Calculations on CsCdTlCl6 [P312] with PBEsol yield an elastic constant C33 of 15.81 GPa, an elastic constant C44 of 5.89 GPa, a Poisson's ratio (Hill average) of 0.342, a longitudinal speed of sound in a polycrystal of 2.500 km/s, a transverse speed of sound in a polycrystal of 1.224 km/s and an elastic Debye temperature of 126.5 K.